Crystal & Space group & Functional & Result & observed \\
\hline
monoclinic Pb$_2$NbO$_2$(SeO$_3$)$_2$Cl & P2$_1$, #4 & DFT-HSE06 & calculated electronic band gap 3.59 eV & Pb2NbO2(SeO3)2Cl (monoclinic): band gap = 3.67 eV \\
Mg4MnTe4Se & I-4 & r2SCAN+rVV10 & electron occupation of the 3d subshell per manganese atom 5.3; Mn 3d-band center vs. VBM (occupied states) -2.55 eV; electron occupation of the 5s subshell per tellurium atom 1.8; Te 5s-band center vs. VBM (occupied states) -10.10 eV; electron occupation of the 5p subshell per tellurium atom 5.3; Te 5p-band center vs. VBM (occupied states) -1.62 eV & - \\